| crystal | symmetry | system | method | remark | activation energy of diffusion at a fixed vacancy concentration [eV] |
|---|---|---|---|---|---|
| V₂AlC | P6₃/mmc | Mg diffusion via vacancies, on the Al sublattice, in a pair with one Al vacancy | optB86b-vdW on r2SCAN geometries | the same calculation in r2SCAN missed its lab check | 0.86 |
| Ni₂Al₃ | P-3m1 | Ta diffusion via vacancies, on the Al sublattice, in a pair with one Al vacancy | optB86b-vdW on r2SCAN geometries | the same calculation in r2SCAN missed its lab check | 0.59 |
| AuAl₂ | Fm-3m | Li diffusion via vacancies, on the Al sublattice, in a pair with one Al vacancy | RPBE on r2SCAN geometries | the same calculation in r2SCAN missed its lab check | 0.86 |
| RuTi | Pm-3m | Sc diffusion via vacancies, initial configuration Sc on Ru site plus V(Ru), ground-state pair has Sc shifted to the Ti site | r2SCAN meta-GGA | this method missed its lab check; a structure wasn't relaxed in its final electronic state; may not be converged with the cell's size; an upper bound | 3.73 |
| ZrC | Fm-3m | Li diffusion via vacancies, on the Zr sublattice, in a pair with one Zr vacancy | PBEsol on r2SCAN geometries | the same calculation in r2SCAN missed its lab check | 2.00 |
| WSi2 | I4/mmm | Hf migration by the vacancy mechanism, on W's site, paired with a vacancy of W | r2SCAN meta-GGA | this method missed its lab check; may not be converged with the cell's size; an upper bound | 6.90 |
| NbAl₃ | I4/mmm | K diffusion via vacancies, on the Al sublattice, in a pair with one Al vacancy | PBEsol on r2SCAN geometries | the same calculation in r2SCAN missed its lab check; an upper bound | 1.53 |
| IrAl | Pm-3m | Sb diffusion via vacancies, on the Al sublattice, in a pair with one Al vacancy | optB86b-vdW on r2SCAN geometries | the same calculation in r2SCAN missed its lab check; may not be converged with the cell's size; an upper bound | 1.27 |
| Ti₅Si₃ | P6₃/mcm | Cd diffusion via vacancies, on the Ti sublattice, in a pair with one Ti vacancy | r2SCAN meta-GGA | this method missed its lab check; an upper bound | 2.54 |
| WC | P-6m2 | Au migration by the vacancy mechanism, on W's site, paired with a vacancy of W | optB86b-vdW on r2SCAN geometries | the same calculation in r2SCAN missed its lab check | 2.96 |
| MoP | P-6m2 | Be diffusion via vacancies, on the Mo sublattice, in a pair with one Mo vacancy | r2SCAN meta-GGA | this method missed its lab check; a structure wasn't relaxed in its final electronic state; an upper bound | 3.66 |
| TaSi₂ | P6₂22 | Rh diffusion via vacancies, on the Ta sublattice, in a pair with one Ta vacancy | optB86b-vdW on r2SCAN geometries | the same calculation in r2SCAN missed its lab check; an upper bound; a lower path may be missing | 5.04 |
| NiSi₂ | Fm-3m | Cu diffusion via vacancies, on the Si sublattice, in a pair with one Si vacancy | r2SCAN meta-GGA | this method missed its lab check | 1.79 |
| ZrB2 | P6/mmm | Cr migration by the vacancy mechanism, on Zr's site, paired with a vacancy of Zr | RPBE on r2SCAN geometries | the same calculation in r2SCAN missed its lab check; may not be converged with the cell's size | 4.81 |
| HfB₂ | P6/mmm | Mg diffusion via vacancies, on the Hf sublattice, in a pair with one Hf vacancy | optB86b-vdW on r2SCAN geometries | the same calculation in r2SCAN missed its lab check; may not be converged with the cell's size | 6.03 |
| ScAl | Pm-3m | Na diffusion via vacancies, on the Sc sublattice, in a pair with one Sc vacancy | r2SCAN meta-GGA | this method missed its lab check; the whole cell distorts, so it may depend on the cell's size; an upper bound | 1.71 |
| RuSi | Pm-3m | Y diffusion via vacancies, on the Ru sublattice, in a pair with one Ru vacancy | optB86b-vdW on r2SCAN geometries | the same calculation in r2SCAN missed its lab check; may not be converged with the cell's size; an upper bound | 2.62 |
| NbN | P-6m2 | Sn diffusion via vacancies, on the Nb sublattice, in a pair with one Nb vacancy | PBEsol on r2SCAN geometries | the same calculation in r2SCAN missed its lab check | 2.90 |
| Mo₂C | Pbcn | Ti diffusion via vacancies, on the Mo site, paired with a V_Mo, axes a < c < b | optB86b-vdW on r2SCAN geometries | the same calculation in r2SCAN missed its lab check | 2.65 |
| Ti₂AlN | P6₃/mmc | Re diffusion via vacancies, on the Al sublattice, in a pair with one Al vacancy | optB86b-vdW on r2SCAN geometries | the same calculation in r2SCAN missed its lab check | 1.01 |
| Ni2Si | Pnma | W migration by the vacancy mechanism, on Ni's site, paired with a vacancy of Ni, axes b < a < c | optB86b-vdW on r2SCAN geometries | the same calculation in r2SCAN missed its lab check | 1.62 |
| HfN | Fm-3m | Fe diffusion via vacancies, on the Hf sublattice, in a pair with one Hf vacancy | optB86b-vdW on r2SCAN geometries | the same calculation in r2SCAN missed its lab check | 3.07 |
| MoC | P-6m2 | Mn migration by the vacancy mechanism, on Mo's site, paired with a vacancy of Mo | PBEsol on r2SCAN geometries | the same calculation in r2SCAN missed its lab check | 3.20 |
| Ti₂CN | I4₁/amd | Pt diffusion via vacancies, ordered-alloy cell, substitutional defect at Ti as a complex with a Ti monovacancy | PBEsol on r2SCAN geometries | the same calculation in r2SCAN missed its lab check | 3.43 |